First-principles data

At the DFT (r2SCAN) level, the (010) surface of HfSiO4 (Cmmm) (9.8 Å film) shows an E$_{surf}$ of 1.63 J/m².
At the DFT (PBE) level, the GeNiPdSi (010) surface (#31) (film thickness 16.6 Å) shows a DOS near E$_{F}$ (about ±0.2 eV) of 0.390 states/eV per atom.